Calculated properties

tetragonal Sn₅AsSe₄ (space group I4/m) by DFT (r2SCAN) → formation energy -0.3 eV per atom
Li4SnS4 (space group Pnma) by DFT (r2SCAN) → formation energy -1.2 eV per atom
monoclinic zinc palladium bromide Zn₂PdBr₆ (space group C2) by r2SCAN+rVV10 → formation energy -0.7 eV per atom
tetragonal Li₂ZnIn₂ intermetallic (space group P4/m) by DFT (r2SCAN) → formation energy -0.2 eV per atom
trigonal zirconium vanadium antimonide ZrVSb (space group P3̄m1), no spin by DFT (r2SCAN) → formation energy -0.3 eV per atom
tetragonal barium lanthanum aluminum oxide BaLaAl₂O₆ (space group P4/mmm) by DFT (r2SCAN) → formation energy -3.2 eV per atom
rhombohedral NaHS (space group R3m) by rev-vdW-DF2 → formation energy -0.7 eV per atom; vs measured: NaHS (II, R-3m): formation enthalpy = -56.5 kcal/mol
orthorhombic TlNaTeO₃ (space group Iba2) by r2SCAN+rVV10 → formation energy -1.3 eV per atom
Rb2TlSbO3 (space group P213) by DFT (r2SCAN) → formation energy -1.5 eV per atom
trigonal potassium yttrium germanide KYGe₄ (space group P3̄m1) by DFT (PBEsol) → formation energy -0.4 eV per atom
LiWO3(OH)·H2O (space group P21) by r2SCAN+rVV10 → formation energy -1.8 eV per atom
orthorhombic sodium copper sulfide NaCu₂S₂ (space group Pnnm) by rev-vdW-DF2 → formation energy -0.5 eV per atom
rhombohedral titanium molybdenum ruthenium arsenide TiMoRu₂As₂ (space group R3m) by DFT (r2SCAN) → formation energy -0.5 eV per atom
tetragonal sodium aluminum tin selenide NaAlSnSe₄ (space group I4̄) by r2SCAN+rVV10 → formation energy -0.9 eV per atom
tetragonal thorium nickel phosphide ThNi₂P₂ (space group I4/mmm) by DFT (r2SCAN) → formation energy -1.0 eV per atom
cubic thallium selenide TlSe (space group Fm3̄m) by DFT (PBEsol) → formation energy -0.3 eV per atom; vs measured: TlSe (I4/mcm): formation enthalpy = -14.65 kcal/mol (298 K)
GaMo₂C MAX phase (space group P6₃/mmc) by DFT (r2SCAN) → formation energy -0.1 eV per atom
orthorhombic silver telluride Ag₂Te₃ (space group P2₁2₁2) by r2SCAN+rVV10 → formation energy 0.0 eV per atom
hexagonal zirconium beryllium silicide ZrBeSi (space group P6̄m2) by DFT (r2SCAN) → formation energy -0.8 eV per atom
tetragonal CaB₅C (space group P4mm) by DFT (PBEsol) → formation energy -0.2 eV per atom
tetragonal lithium nickel hydride Li₂NiH₂ (space group I4/mmm) by DFT (r2SCAN) → formation energy -0.3 eV per atom
tetragonal palladium indium sulfide Pd₄In₂S (space group P4/mmm) by DFT (r2SCAN) → formation energy -0.3 eV per atom
hexagonal sodium tin phosphide NaSnP (space group P6₃mc) by rev-vdW-DF2 → formation energy -0.3 eV per atom
monoclinic calcium aluminum nitride Ca₃AlN₃ (space group P2₁/c) by DFT (r2SCAN) → formation energy -1.2 eV per atom